compound; space group; system; theory; remark; result
β-Ga2O3; C2/m; Ge on Ga's site, tetrahedral Ga site, charge +1, no free-carrier scattering, 1e20 defects/cm³; r²SCAN + T-matrix and Boltzmann transport; "this method missed its lab check on dopants that give free carriers; the defect's scattering is probably a little low; the longest shear waves are probably too slow"; average rate of phonon scattering by defects at 1 THz 0.024 ns⁻¹
alpha-Al2O3; R-3c; Cd on Al's site, charge -1, no free-carrier scattering, 1e20 defects/cm³; r²SCAN + T-matrix and Boltzmann transport; "this method missed its lab check on dopants that give free carriers; the defect's scattering is probably a little low"; "average rate of phonon scattering by defects at 2 THz 1.9 ns⁻¹; average rate of phonon scattering by defects at 3 THz 54 ns⁻¹; average rate of phonon scattering by defects at 4 THz 240 ns⁻¹; average rate of phonon scattering by defects at 6 THz 92 ns⁻¹; average rate of phonon scattering by defects at 8 THz 100 ns⁻¹; average rate of phonon scattering by defects at 12 THz 160 ns⁻¹"
bixbyite In2O3; Ia-3; interstitial Zn, charge +2, no free-carrier scattering, 1e20 defects/cm³; r²SCAN + T-matrix and Boltzmann transport; "this method missed its lab check on dopants that give free carriers; the defect's scattering is probably a little low"; "average rate of phonon scattering by defects at 0.5 THz 0.17 ns⁻¹; average rate of phonon scattering by defects at 1 THz 3.9 ns⁻¹; average rate of phonon scattering by defects at 1.5 THz 47 ns⁻¹; average rate of phonon scattering by defects at 2 THz 190 ns⁻¹; average rate of phonon scattering by defects at 3 THz 120 ns⁻¹; average rate of phonon scattering by defects at 4 THz 110 ns⁻¹"
4H-silicon carbide; -; substitutional Sc on the Si site, 4H, Si(k) site, q = -1, defect concentration 1×10²⁰ cm⁻³, free-carrier scattering neglected; r²SCAN + T-matrix and Boltzmann transport; "this method missed its lab check on dopants that give free carriers; the defect's scattering is probably a little low"; "average rate of phonon scattering by defects at 2 THz 0.29 ns⁻¹; average rate of phonon scattering by defects at 3 THz 1.9 ns⁻¹; average rate of phonon scattering by defects at 4 THz 11 ns⁻¹; average rate of phonon scattering by defects at 6 THz 290 ns⁻¹; average rate of phonon scattering by defects at 8 THz 100 ns⁻¹; average rate of phonon scattering by defects at 12 THz 62 ns⁻¹"
indium gallium zinc oxide; R3m; substitutional Si on the Ga site, ordered approximant, net defect charge +1 e, 1×10²⁶ defects/m³, e-ph scattering omitted; r²SCAN + T-matrix and Boltzmann transport; "this method missed its lab check on dopants that give free carriers; the defect's scattering is probably a little low; the real, disordered material conducts heat much less well"; "average rate of phonon scattering by defects at 0.5 THz 0.0049 ns⁻¹; average rate of phonon scattering by defects at 1 THz 0.072 ns⁻¹; average rate of phonon scattering by defects at 1.5 THz 0.37 ns⁻¹; average rate of phonon scattering by defects at 2 THz 1.4 ns⁻¹; average rate of phonon scattering by defects at 3 THz 27 ns⁻¹; average rate of phonon scattering by defects at 4 THz 12 ns⁻¹"
diamond (carbon); -; Cr at an interstitial site, N_defect = 1E+20 cm-3, zero defect charge; PBEsol (partly with r²SCAN force constants) + T-matrix and Boltzmann transport; "the same calculation in r2SCAN missed its lab check; from a small supercell, whose images affect the defect strongly; rough, as a distortion around the defect is nearly unstable"; "average rate of phonon scattering by defects at 4 THz 1000 ns⁻¹; average rate of phonon scattering by defects at 6 THz 160 ns⁻¹; average rate of phonon scattering by defects at 8 THz 300 ns⁻¹; average rate of phonon scattering by defects at 12 THz 320 ns⁻¹; average rate of phonon scattering by defects at 16 THz 230 ns⁻¹; average rate of phonon scattering by defects at 24 THz 200 ns⁻¹"
zinc-blende boron phosphide; -; substitutional As on the B site, N_defect = 1E+20 cm-3, zero defect charge; HSE06 (partly with r²SCAN force constants) + T-matrix and Boltzmann transport; "the same calculation in r2SCAN missed its lab check; rough, as its electronic state depends on the k-points; the force constants are rough"; "average rate of phonon scattering by defects at 1.5 THz 0.45 ns⁻¹; average rate of phonon scattering by defects at 2 THz 2.0 ns⁻¹; average rate of phonon scattering by defects at 3 THz 80 ns⁻¹; average rate of phonon scattering by defects at 4 THz 240 ns⁻¹; average rate of phonon scattering by defects at 6 THz 77 ns⁻¹; average rate of phonon scattering by defects at 8 THz 120 ns⁻¹"
magnesium oxide; -; substitutional Ba on the Mg site, N_defect = 1E+20 cm-3, zero defect charge; r²SCAN + T-matrix and Boltzmann transport; this method missed its lab check; "average rate of phonon scattering by defects at 2 THz 4.8 ns⁻¹; average rate of phonon scattering by defects at 3 THz 370 ns⁻¹; average rate of phonon scattering by defects at 4 THz 110 ns⁻¹; average rate of phonon scattering by defects at 6 THz 75 ns⁻¹; average rate of phonon scattering by defects at 8 THz 170 ns⁻¹; average rate of phonon scattering by defects at 12 THz 250 ns⁻¹"
indium arsenide; -; substitutional Hf on the In site, 1E20 defects/cc, defect charge +1, free-carrier scattering off; PBEsol (partly with r²SCAN force constants) + T-matrix and Boltzmann transport; "the same calculation in r2SCAN missed its lab check on dopants that give free carriers; the defect's scattering is probably a little low; the host's gap nearly or wholly closes in this functional"; "average rate of phonon scattering by defects at 0.5 THz 0.23 ns⁻¹; average rate of phonon scattering by defects at 1 THz 11 ns⁻¹; average rate of phonon scattering by defects at 1.5 THz 45 ns⁻¹; average rate of phonon scattering by defects at 2 THz 21 ns⁻¹"
wurtzite beryllium oxide; -; substitutional N on the O site, 1 × 10²⁰ cm⁻³ neutral defects, each with 1 unpaired spin; r²SCAN + T-matrix and Boltzmann transport; "this method missed its lab check; leaves out scattering by the defect's spin or reorientation"; "average rate of phonon scattering by defects at 3 THz 3.6 ns⁻¹; average rate of phonon scattering by defects at 4 THz 14 ns⁻¹; average rate of phonon scattering by defects at 6 THz 96 ns⁻¹; average rate of phonon scattering by defects at 8 THz 130 ns⁻¹; average rate of phonon scattering by defects at 12 THz 65 ns⁻¹; average rate of phonon scattering by defects at 16 THz 58 ns⁻¹"
β-silicon nitride; -; substitutional S on the N site, N 2c site on the threefold axis, +1 charge state, free-carrier scattering neglected, defect concentration 1 × 10²⁰ cm⁻³; r²SCAN + T-matrix and Boltzmann transport; "this method missed its lab check on dopants that give free carriers; the defect's scattering is probably a little low; this method makes the pure crystal's conductivity far too high"; "average rate of phonon scattering by defects at 2 THz 0.23 ns⁻¹; average rate of phonon scattering by defects at 3 THz 3.1 ns⁻¹; average rate of phonon scattering by defects at 4 THz 7.7 ns⁻¹; average rate of phonon scattering by defects at 6 THz 180 ns⁻¹; average rate of phonon scattering by defects at 8 THz 98 ns⁻¹; average rate of phonon scattering by defects at 12 THz 76 ns⁻¹"
gallium nitride; -; substitutional Ir on the Ga site, 1E20 defects/cc, defect charge +2, free-carrier scattering off; HSE06 (partly with r²SCAN force constants) + T-matrix and Boltzmann transport; "the same calculation in r2SCAN missed its lab check on dopants that give free carriers; the defect's scattering is probably a little low; from a small supercell, whose images affect the defect strongly"; "average rate of phonon scattering by defects at 1 THz 0.21 ns⁻¹; average rate of phonon scattering by defects at 1.5 THz 1.7 ns⁻¹; average rate of phonon scattering by defects at 2 THz 13 ns⁻¹; average rate of phonon scattering by defects at 3 THz 200 ns⁻¹; average rate of phonon scattering by defects at 4 THz 52 ns⁻¹; average rate of phonon scattering by defects at 6 THz 64 ns⁻¹"